Simulation summary

crystal  symmetry  system  functional  result  lab value
ZrFe₅  #191  -  r²SCAN  density 7.39 g/cm³; energy above competing phases 88 meV/atom; cohesive energy 4.86 eV/atom; states at Fermi level 0.51 per eV per atom  -
CaFeF6  P21/c  -  r2SCAN+U  density 2.97 g/cm³; energy above competing phases 19 meV/atom  -
LiNiCoF₆  #102  -  r2SCAN+U  density 4.14 g/cm³; energy above competing phases -2 meV/atom  -
EuCN2  Pnma  -  r2SCAN+rVV10  density 5.06 g/cm³; cohesive energy 5.89 eV/atom  -
Rb₂Bi₂(SeO₃)₃F₂  #8  -  r2SCAN+rVV10  density 5.67 g/cm³; energy above competing phases -27 meV/atom; cohesive energy 3.91 eV/atom  -
SmMg₃Rh₂Ag₂  #123  -  r²SCAN  density 7.45 g/cm³; energy above competing phases 23 meV/atom; states at Fermi level 0.35 per eV per atom  -
Sr₂CuO₂Cl₂ (SCOC)  #139  -  r²SCAN  density 4.58 g/cm³; cohesive energy 4.63 eV/atom  -
KCu₃Se₂  #12  -  r²SCAN  density 5.46 g/cm³; energy above competing phases 23 meV/atom; cohesive energy 3.45 eV/atom  -
RbAuO₂  #63  -  r²SCAN  density 6.03 g/cm³; energy above competing phases -116 meV/atom; cohesive energy 3.35 eV/atom  density 6.2 g/cm³ (KCuO2 type, X-ray diffraction)
ScIn2Sn  I4/mmm  no spin  r²SCAN  density 7.09 g/cm³; cohesive energy 3.38 eV/atom; states at Fermi level 0.32 per eV per atom  -
Mg₇Au  #12  -  r²SCAN  density 3.62 g/cm³; energy above competing phases 69 meV/atom; cohesive energy 2.07 eV/atom; states at Fermi level 0.34 per eV per atom  -
BiAuS₂  #166  -  r²SCAN  density 8.97 g/cm³; energy above competing phases 227 meV/atom; cohesive energy 2.99 eV/atom  -
KAu (potassium auride)  #194  -  BEEF-vdW  density 5.31 g/cm³; states at Fermi level 0.29 per eV per atom  -
KCu₂F₆  #46  -  r²SCAN  density 3.58 g/cm³; energy above competing phases 6 meV/atom; cohesive energy 3.64 eV/atom; states at Fermi level 0.13 per eV per atom  -
CaSi₂CN₂  #4  -  r²SCAN  density 3.28 g/cm³; cohesive energy 5.79 eV/atom  -
MgF₂ (magnesium difluoride)  #194  -  GGA-PBE  density 1.00 g/cm³; energy above competing phases 152 meV/atom; cohesive energy 4.64 eV/atom  MgF2 (P42/mnm): cohesive energy 4.91 eV per atom (heats of formation); MgF2 (sellaite, P42/mnm): density 3.148 g/cm³ (artificial material)